{"formula": "the reaction TaF* → Ta* + F* on Si-terminated TaSi2(10-12) precovered with 2.6 SiCl per nm²", "case": "1.53 nm² cell", "xc": "rev-vdW-DF2", "tantalum-fluorine distance in the activated complex (bond being broken) [Å]": 2.66, "ν_imag of the transition state (magnitude, slab frozen) [cm⁻¹]": 97, "net Bader charge of the adsorbate at the transition state [e]": -0.11, "ZPE difference between transition state and initial state [eV]": -0.01}